DFT results

Q: What does DFT (r2SCAN) give for ordered Cs1.5Rb0.5CuP (#6) (remark: doubtful)?
A: The static dielectric constant ε0 is 12.5.

Task: estimate the DFT (r2SCAN) result for ordered MgS0.4Se0.2Te0.4 (#8).
Answer: V/N 27.4 Å³/atom

Q: What does hybrid DFT (HSE06) give for AuGaS2 (I-42d) (remark: doubtful: two programs disagree under PBEsol)?
A: The mean NN distance is 2.352 Å and the c-axis lattice parameter is 10.65 Å.

Q: What does DFT (LDA) give for CoSnO2 (#194)?
A: The electronic DOS in a window of about ±0.2 eV centered on the Fermi energy is 0.243 states/eV per atom.